Calculations on a neutral Cs vacancy (V_Cs) in Cs2Lu2Bi2S [I4/mmm] (35-atom cell, from the pure elements) with GGA-PBEsol yield a ΔEf of 1.66 eV.

With PET-OMAD-S+D3(BJ) (machine-learned potential), we obtain for Al2In13Ga9Se24 [P3] (far pair) a pair interaction energy E_int (negative values indicate attraction) of -0.069 eV.

With LDA, we obtain for a (100) slab of CaSn2Te3 [Immm] (11.2 Å film) an ionization potential (IP) of 4.40 eV.

Calculations on a neutral Pt vacancy (V_Pt) in W2IrPt [P4/mmm] (36-atom cell) with GGA-PBEsol yield a DOS near EF (about ±0.4 eV) of 0.647 states/eV per atom.

Calculations on a film with its surfaces parallel to the (110) planes of B4CO4 (about 12 Å thick (on the ordered crystal's own axes)) with HISS yield an ionization potential (IP) of 8.62 eV.

Calculations on Si incorporated on the As sublattice (Si_As) (site 1 of 3) in GaAl6As7 [R3] (1 in 28) with HSE06 (remark: doubtful: it includes the strain energy of another functional's geometry) yield a substitution energy of 2.62 eV.

With GGA-PBEsol, we obtain for a film with its surfaces parallel to the (0001) planes of Co3Zn2Ge2 (about 13 Å thick (on the ordered crystal's own axes), with Hg for the outermost Zn) a DOS near EF (about ±0.2 eV) of 0.706 states/eV per atom.

Calculations on a (11-20) slab of ScInSe2 [R-3m] (9.6 Å film) with GGA-PBEsol yield a calculated VBM–CBM gap of 0.22 eV.

Calculations on a neutral Au vacancy (site 5 of 5) in La2Au7Al3 [P2/m] (24-atom cell) with HSE06 yield a DOS near EF (about ±0.4 eV) of 0.402 states/eV per atom.

Calculations on Ti incorporated on the Cu sublattice (Ti_Cu) in wurtzite-stannite MgCu2SiS4 (1 in 8) with r²SCAN yield a substitution energy of 0.73 eV.

With LDA+U, we obtain for a neutral Ge interstitial in Ge2VF8 [C2/m] (33-atom cell) (remark: doubtful) a calculated maximum bandgap in the neighbourhood of the Fermi energy of 0.980 eV.

With r²SCAN, we obtain for Zn substituting for Cu in CuAlSe2 [P42/m] (1 in 8) (remark: doubtful: the cell's symmetry or starting geometry may have kept it from a lower structure) a substitution energy of 1.06 eV.